Bi-atom interstitial in amorphous SiCN:H film material with hydrogen concentration of 39 at.%, ensemble mean over amorphous models, lowest-energy site in each by r2SCAN meta-GGA (remark: not checked against measurements; the glass is a bond-switching model) → transition level above valence band (+2/+1) 0.16 eV, transition level above valence band (+1/0) 1.00 eV, transition level above valence band (0/-1) 2.30 eV